PBEsol+DMFT predicts that orthorhombic PdAu$_2$Fe$_4$ in Cmmm has a largest lasting moment of a d shell in the paramagnet of 2.364 μB and a largest instantaneous moment of a d shell of 2.654 μB.
r2SCAN+D3(BJ) predicts that trigonal TaW$_2$S$_2$Se$_4$ in P3m1 (at a pressure of 4 GPa) has a volume of 19.3 Å³/atom.
PBEsol+DMFT predicts that rhombohedral FeCo$_4$Ga$_3$ in R$\bar{3}$m ((0001) plane strained biaxially by -1%) has a largest lasting moment of a d shell in the paramagnet of 2.539 μB and a largest instantaneous moment of a d shell of 2.750 μB.
r²SCAN predicts that tetragonal Mn$_2$AlIn in P4/mmm has an elastic constant C12 of 37.69 GPa, an elastic constant C13 of 54.14 GPa, an elastic constant C33 of 135.4 GPa, an elastic constant C44 of 72.94 GPa, a largest spin moment on one atom of 3.635 μB and a Poisson's ratio (Hill average) of 0.220.